## single Ag atom adsorbed on Cu(110)
RPBE results
remark: the same calculation in r2SCAN+rVV10 missed its lab check on metal adatoms
energy of adsorption from the free atom (negative for stable adsorption): -2.074 eV

## single O adatom on monolayer MoSe$_{2}$
DFT-PBEsol results
remark: not checked against measurements
energy of adsorption from the free atom (negative for stable adsorption): -3.201 eV